First-principles data

PET-OMAD-S (machine-learned potential) run on Ga2Al3P3Bi2 [Imm2] finished: bulk modulus B = 60 GPa
r²SCAN run on chalcopyrite beryllium silicon nitride, external pressure of 7.5 GPa finished: ΔV/V0 = -2.959 %
GGA-PBEsol run on Ta2CrMn2Re [C2/m] finished: atomic volume = 13.8 A^3/atom
GGA-PBEsol run on YZrP2 [P4/mmm] (remark: without LO-TO splitting) finished: maximum zone-center phonon frequency (no LO-TO splitting) = 369 cm⁻¹